Calculated properties

compound	space group	system	method	remark	minimum principal component of the elastic dipole tensor, charge state +1, Fermi level at the valence band maximum (positive for expansion) [eV]	elastic dipole tensor, middle principal component, q = +1, EF at VBM, positive if the defect expands the lattice [eV]	P_max(q = +1, EF = E_VBM), largest eigenvalue of the elastic dipole tensor (positive = expansion) [eV]
monoclinic hafnium(IV) oxide	P21/c	pair made of a lanthanum substitutional on hafnium and a hydrogen interstitial defect (La_Hf–H_i), in its lowest form at each charge	DD-r²SCAN	the supercell may bias an open shell's anisotropy; not checked against measurements	10.9	19.5	30.2